DFT results

1. V-substituted 4H-SiC (P63mc, 2.78% of Si atoms replaced, dopant density 1.3×10²¹ cm⁻³), ordered neutral k-site dopants, 4 C neighbors, undoped-host lattice (r2SCAN), site sym. m, w/o SOC: TASK on r2SCAN geometries (remark: not checked against measurements; another form is close in energy, and other methods may prefer it; the conduction band edge is ill-defined) shift on doping of the fourth-lowest level into which the conduction band edge splits (majority spin) 0.852 eV, spectral weight of the fourth-lowest level into which the conduction band edge splits (majority spin) 9 %
2. amorphous In-Ga-Zn oxide (In:Ga:Zn = 2:3:1), Ga atom (bonded to 5 O at 1.82 to 2.10 Å), defect-free, quenched sample 3: HSE06 on r2SCAN geometries (remark: such values missed their lab check; a learned potential made the glass) ⁷¹Ga quadrupolar coupling constant C_Q 17.7 MHz
3. initially bare 4H-SiC(11-20), after adsorbing 22.4 H per nm², removal of one surface atom as SiH3(g), 1.07 nm² cell: HSE06//r2SCAN+rVV10 (remark: not checked against measurements; a rebuilt layer, which a real surface needn't reach; an upper bound) ΔE_removal at the most favorable site found, with any ligands drawn from the surface 3.26 eV
4. HCHO(a) → CH2(a) + O(a) on Ru(0001) precovered with 1.3 1,5-COD/nm², 1.59 nm² cell, cod: 1,5-cyclooctadiene: rev-vdW-DF2 (remark: this method missed its lab check on clean surfaces' barriers; any barrier to entering the layer is left out) transition-state energy relative to the gas-phase reactant -0.57 eV
5. hydroxylated m-ZrO2(-111) at a bridging OH coverage of 4.5 nm⁻², surface Zr atom (bonded to 6 O, and to N of the adsorbate; 1.1 Å below the adsorbate-free surface's top heavy atom) beside intact adsorbed Zr(NMe2)4, at a coverage of 0.75/nm²: HSE06 ΔSCF on r2SCAN+rVV10 geometries (remark: its lab check passed, but had no case like this; its calibration, in a metal, may not carry over; a bond of the surface opens; less sure for a transition metal in a compound) EB(Zr 3d5/2) (adsorbate-free surface E_vac = 0, calibrated to one experimental line) 186.40 eV
6. quartz (silica) (#154), substitutional Ir impurity at the Si site (IrSi), charge -1, spin 1, about C2 symmetry, nucleus: O with 1 Si at 1.60 Å and 1 Ir at 1.94 Å, 1.94 Å from the atom with the most spin, mean of 2 alike: DFT-HSE06 (remark: the sign means little, as η is near 1) CQ(¹⁷O) 4.75 MHz, asymmetry of the EFG tensor 0.98
7. an O vacancy with added 2 H near the interface of orthorhombic HfO2(100) on amorphous SiO2, 0.3 Å into the orthorhombic HfO2 from interface 1: DFT-HSE06 (remark: one site in one model) net magnetic moment (spin only) in charge state +1 1 μ_B, largest Hirshfeld atomic magnetic moment, on Si, in charge state +1 0.35 μ_B
8. reaction Sc(acac)3(g) + 1/3 Si3H8(g) → ScSi(s) + 9/4 CH3C(O)CHCCH2(g) + 15/4 CO(g) + 61/12 H2(g), acac: acetylacetonate: optB88-vdW//rev-vdW-DF2 (remark: this method missed its lab check, putting depositions too far uphill) ZPE-uncorrected reaction energy (electronic energies only) 14.63 eV, thermodynamic driving force as ΔG of reaction at 200 °C, each gas at 1 bar 6.46 eV, thermodynamic driving force as ΔG of reaction at 300 °C, each gas at 1 bar 5.02 eV, thermodynamic driving force as ΔG of reaction at 400 °C, each gas at 1 bar 3.59 eV
9. rutile germanium dioxide (#136), substitutional Rh impurity at the Ge site (RhGe), lowest-energy configuration for each charge state: DFT-r2SCAN (remark: not checked against measurements) ε(+/0) − Ev 0.25 eV, pressure coefficient of the (+1/0) transition level relative to the valence band maximum -1 meV/GPa, pressure coefficient of the energy separation from the (+1/0) level up to the CBM 52 meV/GPa
10. fluorinated monoclinic HfO2(-111) surface (18.3 F/nm²), surface Hf atom (bonded to 4 F and 4 O; 2.2 Å below the adsorbate-free surface's top heavy atom; one of 2 alike) beside intact adsorbed acetone, at a coverage of 0.76/nm²: HSE06 ΔSCF on r2SCAN+rVV10 geometries (remark: its lab check passed, but had no case like this; the surface is metastable, as it has a lower form; its calibration, in a metal, may not carry over; a bond of the surface opens; less sure for a transition metal in a compound) EB(Hf 4f7/2) (adsorbate-free surface E_vac = 0, calibrated to one experimental line) 24.83 eV
11. short-circuited TiN(111)/Hf0.5Zr0.5O2(001)/TiN(111) capacitor with a polar Pca2_1 film and Ti-terminated electrodes, 8 cation planes thick, ordered alloy, rock-salt TiN strained to fit the film, abrupt single-domain model, polarization counted from cubic fluorite, with La in place of all the outermost cations and 1/2 O removed for each outermost cation at its top interface, polarized toward the top interface: spin-polarized r2SCAN+rVV10 on geometries relaxed without spin (remark: the same calculation in HSE06 missed its lab check; sensitive to spin) conduction-band offset from the electrode Fermi level (P away from the interface) 0.86 eV, electron Schottky barrier height with polarization pointing toward the interface 0.98 eV, hole injection barrier at the electrode from which the polarization points away 3.74 eV, φBp at the interface where P points from the film into the electrode 3.63 eV
12. interstitially incorporated Si in amorphous W50Si20N30, largest-void insertion with ionic relaxation, mean of the per-site values: PBEsol on r2SCAN geometries (remark: not checked against measurements; a learned potential made the glass; the glass settled further at some sites) dissolution energy relative to bulk Si 0.24 eV